Calculated properties

| Formula | Space group | observed | Functional | Enthalpy of formation [eV per atom] |
|---|---|---|---|---|
| 24R-carborundum | R3m, no. 160 | SiC (phase not stated): formation enthalpy -65.3 kJ/mol, or -0.338 eV/atom (298 K, marked uncertain) | r²SCAN+rVV10 | -0.32 |
| Cu3Mg(OH)6Cl2 | P-3m1 | - | r²SCAN+U+rVV10 | -1.25 |
| K16Na16HfO3(TeO3)15 | P3, no. 143 | - | r2SCAN | -1.65 |
| BaZnSnS4 | Fdd2, no. 43 | - | r2SCAN | -1.24 |
| Cr3Ir7 | Amm2 | - | r2SCAN | -0.18 |
| Sr2Pd2In | C2/c, no. 15 | - | r²SCAN+rVV10 | -0.70 |
| SrAg2SiS4 | I222 | - | r²SCAN+rVV10 | -1.02 |
| Ta2Be3 | P-3m1, no. 164 | - | r2SCAN | -0.17 |